Simulation summary

Task: estimate the r2SCAN + spin-orbit coupling result for TlVCl6 (R-3).
Answer: spin splitting of the valence band 0.00 meV, α (VB spin splitting) 0.00 eV Å, spin-splitting energy ΔE (CB) 0.00 meV and conduction-band spin-splitting constant α 0.00 eV Å

Task: estimate the r2SCAN + spin-orbit coupling result for Rb3K2AuP2 (R-3m).
Answer: spin splitting of the valence band 0.00 meV, α (VB spin splitting) 0.00 eV Å, spin-splitting energy ΔE (CB) 0.00 meV and conduction-band spin-splitting constant α 0.00 eV Å

Q: What does r2SCAN + spin-orbit coupling give for NaBiZn2F8 (Cmmm)?
A: The spin splitting of the valence band is 0.00 meV, the α (VB spin splitting) is 0.00 eV Å, the spin-splitting energy ΔE (CB) is 0.00 meV and the conduction-band spin-splitting constant α is 0.00 eV Å.

Task: estimate the r2SCAN + spin-orbit coupling result for C12H13Br2N3Pd (P-1).
Answer: spin splitting of the valence band 0.00 meV, α (VB spin splitting) 0.00 eV Å, spin-splitting energy ΔE (CB) 0.00 meV and conduction-band spin-splitting constant α 0.00 eV Å

Q: What does r2SCAN + spin-orbit coupling give for O1-nickel(IV) oxide (P-3m1)?
A: The spin splitting of the valence band is 0.00 meV, the α (VB spin splitting) is 0.00 eV Å, the spin-splitting energy ΔE (CB) is 0.00 meV and the conduction-band spin-splitting constant α is 0.00 eV Å.

Q: What does r2SCAN + spin-orbit coupling give for NASICON-type silver zirconium phosphate?
A: The spin splitting of the valence band is 0.00 meV, the α (VB spin splitting) is 0.00 eV Å, the spin-splitting energy ΔE (CB) is 0.00 meV and the conduction-band spin-splitting constant α is 0.00 eV Å.

Task: estimate the r2SCAN + spin-orbit coupling result for TlYCl4 (C2/c).
Answer: spin splitting of the valence band 0.00 meV, α (VB spin splitting) 0.00 eV Å, spin-splitting energy ΔE (CB) 0.00 meV and conduction-band spin-splitting constant α 0.00 eV Å

Q: What does r2SCAN + spin-orbit coupling give for C6H12N2O2S (P-1)?
A: The spin splitting of the valence band is 0.00 meV, the α (VB spin splitting) is 0.00 eV Å, the spin-splitting energy ΔE (CB) is 0.00 meV and the conduction-band spin-splitting constant α is 0.00 eV Å.

Q: What does r2SCAN + spin-orbit coupling give for YPTe (Pnma)?
A: The spin splitting of the valence band is 0.00 meV, the α (VB spin splitting) is 0.00 eV Å, the spin-splitting energy ΔE (CB) is 0.00 meV and the conduction-band spin-splitting constant α is 0.00 eV Å.

Task: estimate the r2SCAN + spin-orbit coupling result for germanium(IV) oxide (GeO2) (I41/amd).
Answer: spin splitting of the valence band 0.00 meV, α (VB spin splitting) 0.00 eV Å, spin-splitting energy ΔE (CB) 0.00 meV and conduction-band spin-splitting constant α 0.00 eV Å

Task: estimate the r2SCAN + spin-orbit coupling result for MgAl6O10 (Cm).
Answer: spin splitting of the valence band 0.00 meV and spin-splitting energy ΔE (CB) 0.00 meV

Q: What does r2SCAN + spin-orbit coupling give for K4HfSe4 (P42/nmc)?
A: The spin splitting of the valence band is 0.00 meV, the α (VB spin splitting) is 0.00 eV Å, the spin-splitting energy ΔE (CB) is 0.00 meV and the conduction-band spin-splitting constant α is 0.00 eV Å.